Computed values

Q: What does r2SCAN + one-dimensional multiphonon theory with HSE06 coupling give for cobalt in an interstitial position in monoclinic hafnium(IV) oxide [P2<sub>1</sub>/c, monoclinic] (N↑ − N↓ equivalent to 1 μB at q = 0 and 0 μB at q = -1) (remark: such values missed their lab check badly, and real capture can be far faster)?
A: The σ<sub>n</sub>(T = 300 K) for direct multiphonon capture of an electron at a defect of charge 0 is 7e-16 cm².

Q: What does HISS + one-dimensional multiphonon theory with HSE06 coupling give for a magnesium-on-silicon substitution in 4H-carborundum (at a cubic (k) Si lattice site, total spin moment 1 μB in the -1 charge state and 0 μB in the -2 charge state) (remark: from an extrapolated curve; other routes probably dominate; such values missed their lab check badly, and real capture can be far faster)?
A: The σ<sub>p</sub> (direct multiphonon, 300 K, q = -2) is 3e-16 cm².

Q: What does HSE06 + one-dimensional multiphonon theory give for a zinc-on-gallium substitution in gallium mononitride (GaN) (N↑ − N↓ equivalent to 1 μB at q = 0 and 0 μB at q = -1) (remark: from an extrapolated curve; near or past the s-wave limit, so it only shows fast capture; such values missed their lab check badly, and real capture can be far faster)?
A: The σ<sub>p</sub> (direct multiphonon, 300 K, q = -1) is 2.3e-12 cm², the σ<sub>p</sub> (direct multiphonon, 150 K, q = -1) is 4.8e-12 cm², the σ<sub>p</sub> (direct multiphonon, 450 K, q = -1) is 1.4e-12 cm², the direct multiphonon rate coefficient for hole capture at room temperature into the defect with initial charge q = -1 is 2.3e-05 cm³/s and the apparent activation energy E<sub>σ</sub> for hole capture at charge -1, from the cross-section near 300 K is -0.03 eV.

Q: What does HSE06 + one-dimensional multiphonon theory give for Ir on Ga's site in InGaZnO4 [P2/m] (with its cations ordered, net spin 1 μB at charge +1 and 2 μB at charge 0) (remark: such values missed their lab check badly, and real capture can be far faster)?
A: The σ<sub>n</sub>(T = 300 K) for direct multiphonon capture of an electron at a defect of charge +1 is 3.1e-14 cm², the σ<sub>n</sub>(T = 150 K) for direct multiphonon capture of an electron at a defect of charge +1 is 5.9e-14 cm², the σ<sub>n</sub>(T = 450 K) for direct multiphonon capture of an electron at a defect of charge +1 is 2.1e-14 cm², the direct multiphonon electron capture coefficient at room temperature for the defect in charge state +1 is 7.3e-07 cm³/s and the activation energy of the electron capture cross-section near 300 K, charge state +1 is -0.02 eV.

Q: What does r2SCAN + one-dimensional multiphonon theory with HSE06 coupling give for platinum in an interstitial position in β-trisilicon tetranitride (N↑ − N↓ equivalent to 0 μB at q = 0 and 1 μB at q = -1) (remark: one charge is never the lowest (negative U); such values missed their lab check badly, and real capture can be far faster)?
A: The σ<sub>n</sub>(T = 300 K) for direct multiphonon capture of an electron at a defect of charge 0 is 4.6e-16 cm².

Task: estimate the r2SCAN + one-dimensional multiphonon theory with HSE06 coupling result for a phosphorus-on-silicon substitution in low quartz (silicon(IV) oxide) (N↑ − N↓ equivalent to 1 μB at q = 0 and 0 μB at q = -1, higher-lying local minimum at q = 0) (remark: one charge is never the lowest (negative U); one vibration describes it poorly; such values missed their lab check badly, and real capture can be far faster).
Answer: σ<sub>n</sub>(T = 300 K) for direct multiphonon capture of an electron at a defect of charge 0 3.2e-14 cm²

Q: What does HISS + one-dimensional multiphonon theory with HSE06 coupling give for tellurium at a substitutional site neighboring gold at a substitutional site in elemental silicon (Si) (N↑ − N↓ equivalent to 1 μB at q = 0 and 0 μB at q = -1) (remark: such values missed their lab check badly, and real capture can be far faster)?
A: The σ<sub>n</sub>(T = 300 K) for direct multiphonon capture of an electron at a defect of charge 0 is 1.1e-15 cm².